DFT (r2SCAN) predicts that Ba3BiRuIrO9 (No. 9) has a calculated dE_g^dir/d ln V of -0.61 eV, a logarithmic derivative of the magnetic moment with respect to volume of 2.00 and an inverse volume compressibility of 115 GPa. r2SCAN+U gives Pb4Fe3O8Cl (P4/mmm) a calculated dE_g^dir/d ln V of -2.81 eV, a logarithmic derivative of the magnetic moment with respect to volume of 0.06 and an inverse volume compressibility of 87.0 GPa. DFT (r2SCAN) predicts that BaY6Si3B6O24F2 (P3m1) has a calculated dE_g^dir/d ln V of -3.58 eV and an inverse volume compressibility of 147 GPa. r2SCAN+rVV10 predicts that AgInSnTe4 (No. 82) has a calculated dE_g^dir/d ln V of -0.34 eV and an inverse volume compressibility of 29.4 GPa.